Simulation summary

DFT-LDA gives Sn2STe [Pmn21] a ΔH<sub>f</sub> of -0.37 eV per atom. PET-MAD-S 1.6 (machine-learned potential) predicts that HfNZr<sub>2</sub> [No. 71] has a ΔH<sub>f</sub> of -1.00 eV per atom.